{"compound": "LaScGe₂", "space_group": "Amm2, #38", "method": "HSE06", "remark": "doubtful: it includes the strain energy of another functional's geometry", "formation energy [eV/atom]": -0.81}
{"compound": "ScAl₂CNO", "space_group": "R3̄m, #166", "system": "uniaxial strain ε = +3% along [112̄0]", "method": "r2SCAN", "mean transverse strain [%]": -0.702}
{"compound": "Ru2PtNi", "space_group": "Cmmm", "system": "+0.8% biaxial strain in the (100) plane", "method": "PBEsol", "computed band gap [eV]": 0.00}
{"compound": "Ga₃AlAsP₃", "space_group": "Pmm2, #25", "method": "LDA", "formation energy [eV/atom]": -0.44}
{"compound": "BaCo₂Ge₂", "space_group": "I4/mmm, #139", "method": "BLYP", "lowest optical phonon at the zone centre (negative if imaginary) [cm⁻¹]": 91.37}
{"compound": "Ti₃VRh₂Pt₂", "space_group": "Fmmm, #69", "method": "r²SCAN+SOC", "remark": "not the ground state; doubtful", "density of states within about 0.4 eV of the Fermi level [states/eV per atom]": 1.057}
{"compound": "Pd₆AgAu₃Sn₂", "space_group": "Cm, #8", "method": "HISS", "volume [Å³/atom]": 16.5}
{"compound": "SrPdF₆", "space_group": "R3̄, #148", "method": "r2SCAN", "volume [Å³/atom]": 15.2}
{"compound": "RuAg", "space_group": "Pm3̄m, #221", "method": "HSE06", "volume [Å³/atom]": 15.1}
{"compound": "TlCdInBr₆", "space_group": "P312, #149", "method": "r²SCAN+rVV10", "volume [Å³/atom]": 33.7}
{"compound": "CaO2", "space_group": "Immm", "method": "HSE06", "computed band gap [eV]": 4.06}
{"compound": "SrIn₃", "space_group": "R3̄m, #166", "method": "vdW-DF-cx", "remark": "doubtful: it relaxed to a cell whose proportions differ from the given one's by over 8%", "formation energy [eV/atom]": -0.34}
{"compound": "Sn₃Ge₂C", "space_group": "I4̄m2, #119", "method": "LDA (VWN)", "density of states within about 0.2 eV of the Fermi level [states/eV per atom]": 0.158}
{"compound": "TaW₂Mo", "space_group": "Immm, #71", "system": "under an applied pressure of 16 GPa", "method": "HISS", "density of states within about 0.2 eV of the Fermi level [states/eV per atom]": 0.290, "mean Fermi velocity [10⁵ m/s]": 8.891}
{"compound": "GaAl₄N₅", "space_group": "I4/m, #87", "system": "uniaxial strain ε = +1.5% along [001]", "method": "G0W0+BSE", "refractive index at 589 nm with excitons": 2.338}
{"compound": "AlS", "space_group": "Fmm2, #42", "method": "HSE06+D3", "remark": "without LO-TO splitting", "highest zone-center phonon [cm-1]": 510}
{"compound": "MgHg₂ZnS₄", "space_group": "P3m1, #156", "method": "PET-OMAD-S (machine-learned potential)", "shear modulus (Hill average) [GPa]": 17.25, "Young's modulus (Hill average) [GPa]": 47.27, "elastic constant C11 [GPa]": 82.73, "elastic constant C12 [GPa]": 51.33, "elastic constant C13 [GPa]": 44.40, "elastic constant C33 [GPa]": 102.8}
{"compound": "ZrTiGe₂Te₂", "space_group": "P4mm, #99", "method": "LDA", "volume [Å³/atom]": 19.6}
{"compound": "Ga₅P₄Sb", "space_group": "R3m, #160", "system": "under an applied pressure of 4.5 GPa", "method": "HISS+SOC", "computed band gap [eV]": 0.55}
{"compound": "K2MgGeO4", "space_group": "I-4", "method": "SevenNet-l3i5 (machine-learned potential)", "lowest optical phonon at the zone centre (negative if imaginary) [cm⁻¹]": 80.21}
{"compound": "PtZn₂Si", "space_group": "P6₃/mmc, #194", "method": "PET-OMat-S (machine-learned potential)", "lowest optical phonon at the zone centre (negative if imaginary) [cm⁻¹]": 48.15}
{"compound": "Na₂BeGeSe₃S", "space_group": "P1, #1", "system": "under biaxial strain of +1.5% in the (001) plane", "method": "r2SCAN", "computed smallest direct gap [eV]": 2.706}
{"compound": "Ru₅Si", "space_group": "Cmmm, #65", "method": "r2SCAN", "remark": "without LO-TO splitting", "highest zone-center phonon [cm-1]": 268}
{"compound": "RbNaS", "space_group": "F4̄3m, #216", "method": "LDA", "electron effective mass [m_e]": 0.29}
{"compound": "Y₃IrZn₂", "space_group": "P4/mmm, #123", "method": "HSE06", "lowest optical phonon at the zone centre (negative if imaginary) [cm⁻¹]": 74.87}
{"compound": "ZrAuZn₂", "space_group": "Fm3̄m, #225", "method": "HSE06", "volume [Å³/atom]": 16.6}
{"compound": "CoNi₂", "space_group": "I4/mmm, #139", "method": "LDA", "density of states within about 0.2 eV of the Fermi level [states/eV per atom]": 1.018, "mean Fermi velocity [10⁵ m/s]": 3.350, "spin polarisation near the Fermi level [%]": -69.46, "largest spin moment on one atom [μB]": 1.774}
{"compound": "TaSe₂H", "space_group": "R3m, #160", "method": "rev-vdW-DF2", "bulk modulus [GPa]": 51}
{"compound": "LiSH", "space_group": "Ama2, #40", "method": "PBE0", "computed band gap [eV]": 5.39}
{"compound": "KCaBr3", "space_group": "Cmcm", "method": "HSE06", "lattice constant a [Å]": 4.288, "lattice constant b [Å]": 14.34, "lattice constant c [Å]": 10.79, "density [g/cm³]": 3.192, "mean distance to the nearest neighbour [Å]": 2.983, "mean distance from Br to its 2 nearest neighbours [Å]": 2.915}
{"compound": "SnGe₅", "space_group": "P3m1, #156", "system": "under an applied pressure of 6 GPa", "method": "GFN1-xTB (tight binding)", "remark": "without LO-TO splitting", "highest zone-center phonon [cm-1]": 283}
{"compound": "ilmenite CdSnO₃", "method": "LDA", "volume [Å³/atom]": 12.5}